{"compound": "orthorhombic GeSe4Ti", "space_group": "Cmc21", "method": "r2SCAN+rVV10 and r2SCAN", "C44 [GPa]": 17.5, "C55 [GPa]": 29.1, "C66 [GPa]": 15.6}
{"compound": "monoclinic Pb2ZrTiO6 (lead zirconium titanium oxide)", "space_group": "Cm", "method": "DFT-r2SCAN", "C11 [GPa]": 146, "C12 [GPa]": 55.6, "C13 [GPa]": 99.5, "C22 [GPa]": 228, "C23 [GPa]": 96.0, "C33 [GPa]": 216}